First-principles data

Co9FeO20 (space group P-1) / DFT-HSE06 / sizes of the largest moments within atomic spheres (Fe) 3.35 μB / sizes of the largest moments within atomic spheres (Co) 1.04 μB / sizes of the largest moments within atomic spheres (O) 0.12 μB
SrCo(AsO4)(OH) (space group P212121) / DFT-HSE06 / sizes of the largest moments within atomic spheres (Co) 2.57 μB
K2MnInCl6 (space group P-1) / DFT-HSE06 / sizes of the largest moments within atomic spheres (Mn) 4.39 μB
Cu2TiF8 (space group C2/m) / DFT-HSE06 / sizes of the largest moments within atomic spheres (Cu) 0.81 μB / sizes of the largest moments within atomic spheres (F) 0.12 μB
Ca3Mn2O6 (space group I4/mmm) / DFT-HSE06 / sizes of the largest moments within atomic spheres (Mn) 3.08 μB / sizes of the largest moments within atomic spheres (O) 0.13 μB
CoMn3(PO4)4 (space group Pm) / DFT-HSE06 / sizes of the largest moments within atomic spheres (Mn) 3.29 μB / sizes of the largest moments within atomic spheres (Co) 3.07 μB / sizes of the largest moments within atomic spheres (O) 0.14 μB
FeSCl7 (space group P21/c) / DFT-HSE06 / sizes of the largest moments within atomic spheres (Fe) 3.93 μB / sizes of the largest moments within atomic spheres (Cl) 0.15 μB
Sc6VO12 (space group R-3) / DFT-HSE06 / sizes of the largest moments within atomic spheres (O) 0.16 μB / sizes of the largest moments within atomic spheres (V) 0.11 μB